orthorhombic Ti3Pt2Si3 (No. 63)
functional: DFT (r2SCAN)
DOS(EF): 0.56 per eV per atom

Ba2Ag3In5 (P-4m2)
functional: DFT (r2SCAN)
DOS(EF): 0.45 per eV per atom

tetragonal PuGa6 (No. 125)
functional: DFT (r2SCAN)
DOS(EF): 0.44 per eV per atom

monoclinic La2RhAg (No. 11)
functional: DFT (r2SCAN)
DOS(EF): 0.71 per eV per atom

cubic YbCr2Al20 (No. 227)
functional: DFT (r2SCAN)
DOS(EF): 0.37 per eV per atom

cubic TiVRuSn (No. 216)
functional: DFT (r2SCAN)
DOS(EF): 0.037 per eV per atom

orthorhombic LaNi5Ge2 (No. 71)
functional: DFT (r2SCAN)
DOS(EF): 0.62 per eV per atom

CaY5Mg4 (P4/mmm)
functional: DFT (r2SCAN)
DOS(EF): 0.90 per eV per atom

hexagonal Mg6ZnAl2 (No. 189)
functional: DFT (r2SCAN)
DOS(EF): 0.45 per eV per atom

hexagonal LaIr2Zn3 (No. 191)
functional: DFT (r2SCAN)
DOS(EF): 0.39 per eV per atom

MnCo2NiGa4 (R-3m)
functional: DFT (r2SCAN)
DOS(EF): 0.30 per eV per atom

tetragonal Sc5Ni2Ru (No. 140)
functional: DFT (r2SCAN)
DOS(EF): 0.80 per eV per atom

SrAu4Bi (F-43m)
functional: DFT (r2SCAN)
DOS(EF): 0.35 per eV per atom

monoclinic Ba2AuSn (No. 11)
functional: DFT (r2SCAN)
DOS(EF): 0.60 per eV per atom

monoclinic Ba8PdAs2 (No. 12)
functional: DFT (r2SCAN)
DOS(EF): 0.71 per eV per atom

orthorhombic La2YAl2 (No. 71)
functional: DFT (r2SCAN)
DOS(EF): 0.58 per eV per atom

monoclinic Y6Ni2N (No. 14)
functional: DFT (r2SCAN)
DOS(EF): 0.98 per eV per atom

orthorhombic ScCoAl4 (No. 51)
functional: DFT (r2SCAN)
DOS(EF): 0.33 per eV per atom

tetragonal Mg4Pd4Pt5 (No. 87)
functional: DFT (r2SCAN)
DOS(EF): 0.49 per eV per atom

Sc2FeSn2 (C2/m)
functional: DFT (r2SCAN)
DOS(EF): 0.49 per eV per atom

trigonal MgAu2ZnAl (No. 156)
functional: DFT (r2SCAN)
DOS(EF): 0.22 per eV per atom

monoclinic Ca2Zn3Ga (No. 8)
functional: DFT (r2SCAN)
DOS(EF): 0.38 per eV per atom

orthorhombic Tm2Te5 (No. 63)
functional: r2SCAN+rVV10
DOS(EF): 0.16 per eV per atom

NbPt12Ga3 (P4/mmm)
functional: DFT (r2SCAN)
DOS(EF): 0.48 per eV per atom

trigonal Y2Rh3In (No. 164)
functional: DFT (r2SCAN)
DOS(EF): 0.33 per eV per atom

rhombohedral Ag8Ga6Sn (No. 148)
functional: DFT (r2SCAN)
DOS(EF): 0.34 per eV per atom

monoclinic Nb2Se3 (No. 11)
functional: r2SCAN+rVV10
DOS(EF): 0.35 per eV per atom

Na2PdBr5 (Cmcm)
functional: r2SCAN+rVV10
DOS(EF): 0.084 per eV per atom

orthorhombic Sc2ZrFe4Ge4 (No. 71)
functional: DFT (r2SCAN)
DOS(EF): 0.48 per eV per atom

cubic ReBe22 (No. 227)
functional: DFT (r2SCAN)
DOS(EF): 0.15 per eV per atom

Ca6IrSb2 (P-62m)
functional: r2SCAN+rVV10
DOS(EF): 0.42 per eV per atom

Sr4Ru3O10 (Cmce)
functional: DFT (r2SCAN)
DOS(EF): 0.16 per eV per atom